| formula | theory | result |
|---|---|---|
| gaseous SbMe2(NEt2) | PBE0-D3(BJ) | shortest Sb-C distance (centre to ligand) 2.149 Å; longest Sb-C distance (centre to ligand) 2.161 Å; Sb-N distance (centre to ligand) 2.028 Å; intrinsic atomic orbital charge on the central Sb 0.87 e; Bader charge on the central Sb 1.28 e |
| gaseous SbMe2Et | PBE0-D3(BJ) | shortest Sb-C distance (centre to ligand) 2.157 Å; longest Sb-C distance (centre to ligand) 2.167 Å; intrinsic atomic orbital charge on the central Sb 0.72 e; Bader charge on the central Sb 1.06 e |